Computed values

With RPBE, we obtain for Zr diffusion along the coincidence interface of Cu(111) with C-terminated 3C-SiC(-1-1-1) (periodic interface cell with 13:9 surface cells, 13.9° between the lattices, SiC strain -1.4% × -1.4%) (remark: the same calculation in r2SCAN missed its lab check; an idealized interface) a relative energy of substitutional Zr, referenced to the most stable Zr state there of 0.00 eV and an energy of the Zr_Cu–v_Cu pair above the most favourable Zr configuration there of 0.08 eV.